compound & symmetry & theory & remark & energy of mixing from MgTiO3 and MgZrO3 in the Pnma structure [meV/atom] \\
\hline
ordered MgZr₀.₇₅Ti₀.₂₅O₃ & No. 2 & MACE-MPA-0 (machine-learned potential) & doubtful: the cell and its end members may not have kept one structure & 8.387 \\